DFT results

CO on the Al/Ir-terminated (110) surface of IrAl by optB88-vdW//rev-vdW-DF2 (remark: the same calculation in rev-vdW-DF2 missed its lab check) → adsorption energy (negative if bound) -2.11 eV, formation energy (against CH4(g), H2O(g) and H2(g)) 0.52 eV
acetylacetone (enol) adsorbed on bare rutile TiO2(110), coverage 0.87 × 10¹⁴ cm⁻², molecular state by HSE06-D3//r2SCAN+rVV10 (remark: depends on the slab's thickness; at best metastable, as a reacted form is lower in r2SCAN+rVV10) → adsorption energy (negative if bound) -1.70 eV